rev-vdW-DF2 predicts that the reaction Co(iPr-amd)2(g) + Al(C2H5)3(g) → CoAl(s) + 2 CH3CN(g) + 8 C2H4(g) + 2 HCN(g) + 9/2 H2(g) (iPr-amd: N,N'-diisopropylacetamidinate) (remark: this method missed its lab check, putting depositions too far uphill) has an electronic energy of reaction of 11.19 eV, a ΔG_rxn (200 °C, each gas at 1 bar) of -0.89 eV, a ΔG_rxn (300 °C, each gas at 1 bar) of -3.03 eV and a ΔG_rxn (400 °C, each gas at 1 bar) of -5.15 eV.
CCSD(T)//PBE0-D3(BJ) gives the gas-phase reaction TaF4(OtBu) → TaF4(OH) + Me2C=CH2 (remark: not checked against measurements) a one-step enthalpic barrier at 298 K of 155.2 kJ mol⁻¹.
DD-PBE0 on HSE06 geometries predicts that Se_O in monoclinic IGZO (P2/m) (Ga and Zn ordered in rows, charge +3, spin 1/2, on the O site with 1 Ga and 3 In at a mean 2.15 Å, about C1 symmetry, nucleus: In with 6 O at 2.15 to 2.27 Å, 3.2 Å from the atom with the most spin) (remark: this charge is never the stable one; the isotropic part lacks core polarization) has an isotropic hyperfine coupling constant a_iso for ¹¹⁵In of -50.9 MHz and a ¹¹⁵In anisotropic HF coupling A_aniso (A∥ = A_iso + 2A_aniso) of -1.60 MHz.
transition-state theory on HSE06-D3(BJ)//r2SCAN+rVV10 gives the reaction N-H* + ZrCl4 → N-ZrCl3* + HCl on a-Si3N4 with 4.3 NH2/nm² and 4.3 NH/nm² (1.16 nm² slab cell, gas phase at 10 Pa) (remark: r2SCAN+rVV10 missed its lab check on sticking probabilities; an unconfirmed saddle; its edge-sharing tetrahedra may be unusually reactive; one patch of a glass that a learned potential made; the slab has a lower form; with estimated vibrations) a log10 of the site-normalised net rate (s⁻¹) at 150 °C, parallel reactions not considered of -0.7, a log10 of the site-normalised net rate (s⁻¹) at 250 °C, parallel reactions not considered of 2.1, a log10 of the site-normalised net rate (s⁻¹) at 350 °C, parallel reactions not considered of 3.6 and a log10 of the site-normalised net rate (s⁻¹) at 450 °C, parallel reactions not considered of 4.1.
r²SCAN predicts that a Zn atom (neighbours O at 1.93, 1.99, 2.00 and 2.24 Å; H at 1.70 Å; nearest metal Zn at 2.78 Å; 1.7 Å from the defect) at interstitial H (charge 0; as H on metal; nearest metals Zn at 1.7 Å, Zn at 1.7 Å, Zn at 2.6 Å, Zn at 3.3 Å and Ga at 3.4 Å) in amorphous oxide with a metal composition of In:Ga:Zn = 1:3:6 (remark: a learned potential made the glass; the structure isn't a minimum in HSE06; this form is never the stable one in HSE06) has a s-projected atomic spin population (PAW sphere) of -0.012 electrons, a l = 1 projected spin population in the atom's PAW augmentation sphere of -0.008 electrons and a d contribution to the atomic spin moment inside the PAW sphere of 0.080 electrons.
LAK on r2SCAN geometries gives a Zn atom (bonded to 5 O; 2.45 Å from the defect) at interstitial H (charge -1; as H on metal; nearest metals In at 1.7 Å, Zn at 2.4 Å, Zn at 2.4 Å, Zn at 2.5 Å and In at 2.8 Å) in amorphous oxide with a metal composition of In:Ga:Zn = 3:1:2 (remark: such values missed their lab check; a learned potential made the glass; usually not the lowest form at this charge) a QCC C_Q for Zn-67 of 27.9 MHz.
r2SCAN + spin-orbit coupling + Boltzmann transport with a constant relaxation time predicts that NiAs-type palladium antimonide (after r2SCAN structural relaxation) (remark: the same calculation in r2SCAN missed its lab check on Hall coefficients for a constant mean free path) has an ordinary low-field Hall coefficient RH for B ∥ a at 295 K (negative for electrons) of 0.167 ×10⁻¹⁰ m³/C, a normal Hall coefficient at 295 K in a weak magnetic field parallel to c (negative for n-type conduction) of -1.59 ×10⁻¹⁰ m³/C and an ordinary ⟨RH⟩ (295 K, B → 0, orientation average) of -0.420 ×10⁻¹⁰ m³/C.
RPBE//r2SCAN+rVV10 gives the reaction MoCl5 → MoCl4* + Cl* (dissociative adsorption) on bare TiN(100) (1.16 nm² cell) (remark: not checked against measurements; its electronic state is in doubt) an adsorption energy prior to reaction, negative for binding of -3.86 eV.